Simulation summary

At the DFT-r2SCAN level, the (001) surface of Ti2Mo in I4/mmm (14.1 Å film) shows a surface energy of 1.53 J/m2.
At the MACE-MPA-0 (machine-learned potential) level, Ti4Ir2Co in R-3m shows a formation energy of -0.61 eV/atom.